First-principles data

Formula, System, Functional, Remark, s-projected atomic spin population (PAW sphere) [electrons], p spin population ρp inside the atom's PAW sphere [electrons]
low-density amorphous InGaZnO₄ (5.24 g/cm³), "O atom (neighbours In at 2.07 Å (which has 4 O), Ga at 2.07 Å (5 O), Zn at 2.09 Å (4 O), Zn at 2.13 Å (3 O); 2.93 Å from the defect) at an O vacancy (charge +1; the missing O was bonded to 1 In and 2 Zn; nearest metals Zn at 1.7 Å, In at 2.2 Å, Zn at 2.3 Å, Zn at 3.7 Å and In at 4.0 Å)", r2SCAN, a learned potential made the glass; this form is never the stable one in HSE06, 0.003, 0.042